Computed values

(10-11) rhombohedral Al2Cu5 surface (R-3m, #166), 11.5 Å thick | r2SCAN (remark: doubtful: a label or description may not fit the structure that was computed) | electronic density of states near the Fermi level (within about 0.2 eV) 0.312 states/eV per atom